Crystal	Symmetry	lab value	Functional	Result
Tb2ZrS5	Pnma	-	r2SCAN shifted to the HSE06 gap	refractive index along the a axis at 589 nm 3.03; b-axis refractive index at 589 nm 3.14; c-axis refractive index at 589 nm 3.02
Zr3O3N2	Cm	-	r2SCAN shifted to the HSE06 gap	n at 589 nm along the indicatrix axis 39° from the crystallographic c axis 2.29; b-axis refractive index at 589 nm 2.34; 589 nm refractive index along an indicatrix axis inclined at 39° to a 2.35
SrGdCuTeSe2	Cmcm	-	r2SCAN+rVV10 shifted to the HSE06 gap	refractive index along the a axis at 589 nm 2.95; b-axis refractive index at 589 nm 2.83; c-axis refractive index at 589 nm 3.02
BaHfS3	C2/m	-	r2SCAN+rVV10 shifted to the HSE06 gap	b-axis refractive index at 589 nm 2.47; 589 nm refractive index along an indicatrix axis inclined at 24° to a 2.49; n at 589 nm along the indicatrix axis 14° from the crystallographic c axis 3.93
MgHfO3	R-3	-	r2SCAN shifted to the HSE06 gap	RI at 589 nm (polarization ⊥ c) 1.95; c-axis refractive index at 589 nm 1.86
LiCe2Ag3S6	C2/m	-	r2SCAN shifted to the HSE06 gap	n at 589 nm along the indicatrix axis 16° from the crystallographic c axis 3.01; b-axis refractive index at 589 nm 3.38; 589 nm refractive index along an indicatrix axis inclined at 25° to a 3.63
Li4CeY3S8	R-3m	-	r2SCAN shifted to the HSE06 gap	RI at 589 nm (polarization ⊥ c) 2.25; c-axis refractive index at 589 nm 2.15
FrPH2	Pmmn	-	r2SCAN+rVV10 shifted to the HSE06 gap	refractive index along the a axis at 589 nm 1.84; b-axis refractive index at 589 nm 2.03; c-axis refractive index at 589 nm 1.85
Na3WF8	C2/c	-	r2SCAN+U shifted to the HSE06 gap	b-axis refractive index at 589 nm 1.52; 589 nm refractive index along an indicatrix axis inclined at 57° to a 1.54; n at 589 nm along the indicatrix axis 26° from the crystallographic c axis 1.55
C20H36N2O4	P-1	-	r2SCAN+rVV10 shifted to the HSE06 gap	n at 589 nm along the indicatrix axis 36° from the crystallographic c axis 1.52; n(589 nm) at 51° from the b axis 1.63; n(589 nm) at 40° from the b axis 1.67
TlPbF3	R3c	-	r2SCAN shifted to the HSE06 gap	RI at 589 nm (polarization ⊥ c) 1.89; c-axis refractive index at 589 nm 1.97
GeO	I4/m	GeO (amorphous): refractive index = 1.78	r2SCAN+rVV10 shifted to the HSE06 gap	RI at 589 nm (polarization ⊥ c) 2.38; c-axis refractive index at 589 nm 2.60
Y4TeSe5	C2/m	-	r2SCAN+rVV10 shifted to the HSE06 gap	n at 589 nm along the indicatrix axis 33° from the crystallographic c axis 2.72; b-axis refractive index at 589 nm 2.88; 589 nm refractive index along an indicatrix axis inclined at 15° to a 2.89
Ba3Po2Se	P-3m1	-	r2SCAN shifted to the HSE06 gap + spin-orbit coupling	RI at 589 nm (polarization ⊥ c) 2.88; c-axis refractive index at 589 nm 2.87
NaCuZrSe3	Pnma	-	r2SCAN shifted to the HSE06 gap	refractive index along the a axis at 589 nm 2.90; b-axis refractive index at 589 nm 3.50; c-axis refractive index at 589 nm 3.55
RbPaN2	R-3m	-	r2SCAN shifted to the HSE06 gap + spin-orbit coupling	RI at 589 nm (polarization ⊥ c) 2.62; c-axis refractive index at 589 nm 2.23